Ag1 Ca1 Sb1 Te3 [#11] / r2SCAN shifted to the HSE06 gap with spin–orbit coupling / theoretical absorption onset relative to the band gap 0.15 eV / absorption threshold for vertical transitions at α = 10 μm⁻¹ 1.61 eV / direct contribution to the absorption coefficient at 589 nm 29 per μm / η_max of an ideal 0.5 μm thick solar cell (direct transitions only) 27.0 %
Rb3RhF7 [Cm] / DFT-r2SCAN / energy separation between the spin-up and spin-down valence band maxima 0.29 eV / E_CBM(opposite spin) − E_CBM 2.28 eV
Al1 Ni3 Pt4 [#139] / DFT-r2SCAN / principal EFG component Vzz at the Al site -0.84 ×10²¹ V/m² / η of the EFG at Al 0.00 / unsigned quadrupole coupling constant (QCC) of Al 2.99 MHz / highest NQR transition frequency for Al 0.898 MHz
Rb2CaCeO4 [P2/m] / DFT-r2SCAN / ΔE_hull 0.0 meV per atom / E_coh per atom 5.09 eV per atom / density 4.88 g/cm3
Ta6O13(TeO3)2 [P63/m] / r2SCAN+rVV10 shifted to the HSE06 gap / refractive index at 589 nm (E ⊥ c) 2.25 / refractive index nc at 589 nm 2.24
Ta4NbRh5 [P4/mmm] / DFT-r2SCAN / principal EFG component Vzz at the Nb site -1.36 ×10²¹ V/m² / η of the EFG at Nb 0.00 / unsigned quadrupole coupling constant (QCC) of Nb 10.5 MHz / highest NQR transition frequency for Nb 1.75 MHz
Ba1 Ca1 Si1 [#129] / DFT-r2SCAN / mn* parallel to the (001) plane 0.12 mₑ / me* along c 1.4 mₑ
Ca2 O6 Ta1 Ti1 [#12] / r2SCAN+U / bulk modulus B 175 GPa
Ag4 Se8 Sn3 [#166] / r2SCAN+rVV10 (remark: metallic, and in good metals electrons carry most of the heat) / Pugh's ratio B/G 4.81 / longitudinal sound velocity vL 3.49 km s⁻¹ / vt 1.41 km s⁻¹ / Debye velocity 1.60 km s⁻¹ / ΘD 164 K / minimum lattice thermal conductivity κ_min 0.42 W/(m·K)
Ca1 Cd1 O4 Sn1 [#74] / DFT-HSE06 / theoretical minimum vertical gap between the valence and conduction bands 3.08 eV / theoretical SOC-corrected band gap 2.99 eV / theoretical direct gap Eg,dir with spin-orbit coupling included 3.08 eV
O12 P4 Sb1 [#4] / DFT-r2SCAN / net spin moment 0.00 μB/atom
TiTaN2 [P4/mmm] / DFT-r2SCAN / theoretical SOC-corrected band gap 0.00 eV
TlAgSO4 [P63] / DFT-r2SCAN / average electron effective mass 0.97 mₑ
Co4 In1 O8 [#8] / r2SCAN+U / avg. Bader vol. (Co) 7.3 Å³ / avg. Bader vol. (In) 14.0 Å³ / avg. Bader vol. (O) 11.7 Å³
Er3Os [Pnma] / DFT-r2SCAN / bulk modulus B 73 GPa
Ga2 Mn1 S3 Se1 [#1] / DFT-r2SCAN / stiffness coefficient c11 60.8 GPa / stiffness coefficient c12 29.1 GPa / stiffness coefficient c13 36.6 GPa / stiffness coefficient c22 61.9 GPa / stiffness coefficient c23 36.6 GPa / stiffness coefficient c33 65.0 GPa